Simulation summary

compound & symmetry & case & functional & remark & result \\
\hline
Ti$_{2}$TaCo & P4/mmm & - & EAM (force field) & - & cell volume per atom 16.1 Å^3/atom \\
Cu$_{3}$Si$_{2}$ & R$\bar{3}$m & (0001) facet, film thickness 9.8 Å & AM05 & doubtful: it includes the strain energy of another functional's geometry & γ$_{surf}$ 2.05 J m-2 \\
delafossite silver indium oxide & R$\bar{3}$m & As substituting for In, on 1 of 7 sublattice sites & r²SCAN+D3(BJ)-ATM & - & substitution energy E$_{sub}$ 2.73 eV \\
MgCu$_{3}$O$_{4}$ & Pm$\bar{3}$m & - & PBEsol+DMFT & - & computed band gap E$_{g}$ 3.16 eV \\
CrPt$_{2}$Al & P4/mmm & - & GGA-PBEsol & - & density of states within about 0.4 eV of the Fermi energy 0.593 states/eV per atom; near-E$_{F}$ spin polarization 41.13 %; largest atomic spin magnetic moment 3.112 μB \\
Ag2CdSnS3Se & Cm & - & MACE-MPA-0 (machine-learned potential) & - & K$_{0}$ 46 GPa \\
Ti$_{2}$NbSn & Cmcm & (001) facet, film thickness 4.7 Å & MS-B86bl & doubtful: the cells may differ in a second way, such as a distortion that only some of them made, so their differences needn't come from the stated change & work function 4.23 eV \\
NpCuPO & P4/nmm & (100) facet, film thickness 5.6 Å & GGA-PBEsol & - & density of states within about 0.2 eV of the Fermi energy 1.693 states/eV per atom; near-E$_{F}$ spin polarization 84.96 %; largest atomic spin magnetic moment 2.819 μB \\
La$_{2}$Ru$_{3}$Ni & R$\bar{3}$m & Sr substituting for La, on 1 of 8 sublattice sites & r²SCAN & - & substitution energy E$_{sub}$ 1.31 eV \\
Mn$_{2}$Ni$_{4}$Zn$_{3}$ & C2/m & (001) facet, film thickness 7.4 Å & r²SCAN & doubtful: it includes the strain energy of another functional's geometry & γ$_{surf}$ 1.73 J m-2 \\
RaMnSbF & P4/nmm & (100) facet, film thickness 9.0 Å & r²SCAN & not the ground state; doubtful: it includes the strain energy of another functional's geometry & γ$_{surf}$ 0.76 J m-2 \\
MoNiAs & P$\bar{6}$2m & - & LDA & - & density of states within about 0.4 eV of the Fermi energy 0.722 states/eV per atom \\
MnTe$_{2}$ (manganese ditelluride) & Cmcm & Al substituting for Mn, on 1 of 8 sublattice sites & rVV10 & - & density of states within about 0.4 eV of the Fermi energy 0.411 states/eV per atom; near-E$_{F}$ spin polarization 6.63 %; net spin magnetic moment per cell 3.098 μB; largest atomic spin magnetic moment 3.262 μB \\
Li$_{2}$NiO$_{6}$I & R3 & Co substituting for Ni, on 1 of 4 sublattice sites & r²SCAN & - & density of states within about 0.4 eV of the Fermi energy 0.300 states/eV per atom; near-E$_{F}$ spin polarization -35.38 %; net spin magnetic moment per cell 12.99 μB; largest atomic spin magnetic moment 3.129 μB \\
In$_{3}$GaTe$_{3}$Se & - & two-dimensional crystal & GGA-PBEsol & doubtful & electron affinity 4.39 eV \\
V$_{2}$Fe$_{3}$Al & - & film, in (101) orientation,, t$_{film}$ ≈ 11 Å, surface ∥ parent {310}_cubic, outermost Fe → Cu & GGA-PBEsol & - & density of states within about 0.2 eV of the Fermi energy 0.756 states/eV per atom; near-E$_{F}$ spin polarization 33.46 %; largest atomic spin magnetic moment 0.985 μB \\
LaNi$_{4}$Zn$_{2}$ & I4/mmm & - & HSE06 & doubtful: it includes the strain energy of another functional's geometry & E$_{form}$ -0.21 eV per atom \\
Y$_{5}$SbSe$_{4}$ & C2/m & Cl substituting for Se (site 2 of 2), on 1 of 20 sublattice sites & LDA & - & density of states within about 0.4 eV of the Fermi energy 0.496 states/eV per atom \\
Mn$_{2}$Al$_{5}$Cd$_{7}$ & C2 & - & r²SCAN & doubtful: the cell and its end members may not have kept one structure & formation energy referenced to the Cmcm phases of MnAl$_{6}$ and MnCd$_{6}$ 120.3 meV/atom \\
Mg2AgAlS4 & I-42m & (100) surface, 8.5 Å film & HSE06 & - & mean nearest-neighbor separation 2.295 angstrom; distance between the top and bottom atomic planes of the slab 8.686 angstrom; shortest interatomic contact 2.176 angstrom \\
orthorhombic gadolinium nickelate & - & (100) facet, film thickness 8.2 Å & GGA-PBEsol & - & mean nearest-neighbor separation 1.960 angstrom; distance between the top and bottom atomic planes of the slab 7.297 angstrom; shortest interatomic contact 1.821 angstrom \\
Fe$_{4}$Co$_{3}$Ni$_{3}$ & Pm & neutral Co vacancy defect (next to 4 Co, 2 Fe and 6 Ni), 40 atoms per supercell, pure elements as reference & SevenNet-l3i5 (machine-learned potential) & - & E$_{form}$ 1.44 eV \\
Co$_{3}$PdNi & Cmcm & - & EAM (force field) & - & cell volume per atom 12.0 Å^3/atom \\
AgCu$_{2}$Al$_{2}$ & P4/mbm & (100) facet, film thickness 7.1 Å & LDA & doubtful: it includes the strain energy of another functional's geometry & γ$_{surf}$ 1.65 J m-2 \\
InSiTe3 & - & Ga substituting for In in a sheet, 1 in 6 & GGA-PBEsol & - & computed maximum gap around the Fermi energy 0.682 eV; computed highest occupied to lowest unoccupied eigenvalue gap 0.682 eV \\
RuCu2Al3 & P4/mmm & neutral Ru vacancy, 24-atom cell & WC & doubtful & density of states within about 0.4 eV of the Fermi energy 0.290 states/eV per atom \\
CeCo4B4-type YRh$_{4}$B$_{4}$ & - & N substituting for B, on 1 of 16 sublattice sites & rev-vdW-DF2 & - & density of states within about 0.4 eV of the Fermi energy 0.391 states/eV per atom \\
MgNiAu6 & P4/mmm & Ca substituting for Mg, 1 in 4 & HSE06 & - & density of states within about 0.4 eV of the Fermi energy 0.299 states/eV per atom \\
Ca$_{2}$FeRu$_{3}$Si$_{2}$P$_{2}$ & C2 & - & mBEEF & doubtful: it includes the strain energy of another functional's geometry & E$_{form}$ -0.74 eV per atom \\
FeCoP4 & P2/m & Sb substituting for P (next to 2 Co, 1 Fe and 1 P), 1 in 16 & r²SCAN+rVV10 & - & density of states within about 0.4 eV of the Fermi energy 0.143 states/eV per atom; near-E$_{F}$ spin polarization 30.09 %; net spin magnetic moment per cell 2 μB; largest atomic spin magnetic moment 0.866 μB \\
BaSr$_{2}$Nb$_{2}$O$_{8}$ & R3m & - & r²SCAN & - & direction-averaged hole mass m$_{h}$ (harmonic mean) 2.579 m₀ \\
In$_{3}$Ga$_{4}$AsSb$_{6}$ & P1 & neutral Ga antisite on the In site (site 3 of 3), 28 atoms per supercell, pure elements as reference & WC & doubtful: it includes the strain energy of another functional's geometry & E$_{form}$ -0.17 eV \\